DFT results

Zr10Ga3Bi3 (space group P-62m) by r²SCAN => volume 22 A^3/atom
CsAgDyCl5 (space group C2/c) by r2SCAN+rVV10 => NN Ag–Cl separation 2.59 Å, NN Dy–Cl separation 2.62 Å, NN Cs–Cl separation 3.39 Å
La3Ni2IrZn3 (space group P-62m) by r²SCAN => mean Bader basin volume V_Bader of La 22.1 Å3, mean Bader basin volume V_Bader of Ni 20.2 Å3, mean Bader basin volume V_Bader of Ir 24.3 Å3, mean Bader basin volume V_Bader of Zn 17.0 Å3
TiV2Pt9 (space group P4/mmm) by r²SCAN => average net Bader charge per Ti atom 1.70 e, average net Bader charge per V atom 1.40 e, average net Bader charge per Pt atom -0.50 e
Ir3Zn2Si (space group Cmmm) by r²SCAN => g(EF) 0.17 per eV per atom
Sr6Bi2AsN (space group P21/c) by r2SCAN+rVV10 => VB1–VB2 splitting 0.00 eV
Mg5CoO6 (space group C2/m) by r2SCAN+U => mean Bader basin volume V_Bader of Mg 4.5 Å3, mean Bader basin volume V_Bader of Co 8.9 Å3, mean Bader basin volume V_Bader of O 13.5 Å3
La5GeSe4 (space group I4/m) by r2SCAN+rVV10 => imaginary dielectric function ε2 (interband only) at 3 eV 5.0, imaginary dielectric function ε2 (interband only) at 5 eV 7.6
Fe2NiAl (space group F-43m) by r²SCAN => bulk elastic modulus 181 GPa
CaSc3Se4 (space group Cmmm) by r²SCAN => Drude plasma frequency 4.27 eV, vF,rms 5.18 ×10⁵ m/s, product of electrical resistivity ρ and carrier mean free path λ 14.9 ×10⁻¹⁶ Ω m², minimum plasma frequency 4.13 eV, Drude plasma energy (maximum over directions) 4.46 eV, product of bulk resistivity and mean free path (ρ0λ) along the optimal axis 14.0 ×10⁻¹⁶ Ω m²
C21H19N3O4 (space group P1) by r2SCAN+rVV10 => number of 2p electrons per carbon atom in filled states 2.7, carbon 2p band centre (filled states only, valence band top at zero) -5.04 eV, number of 1s electrons per hydrogen atom in filled states 0.7, hydrogen 1s band centre (filled states only, valence band top at zero) -5.82 eV, number of 2p electrons per oxygen atom in filled states 4.5, oxygen 2p band centre (filled states only, valence band top at zero) -3.76 eV
Ca2Rh (space group I4/mmm) by r2SCAN+rVV10 => g(EF) 0.49 per eV per atom
LaMn2GeN (space group Cmcm) by r²SCAN => elastic constant C44 75.5 GPa, elastic constant C55 71.0 GPa, elastic constant C66 65.4 GPa
Rb3PbCl5 (space group Pnma) by r2SCAN+rVV10 => electron effective mass 2.90 m_e
LaNi2Zn (space group Pmmn) by r²SCAN => imaginary dielectric function ε2 (interband only) at 3 eV 12, imaginary dielectric function ε2 (interband only) at 5 eV 5.1
TiAg2Zn4 (space group Cmmm) by r²SCAN => μ_Ti 0.83 μ_B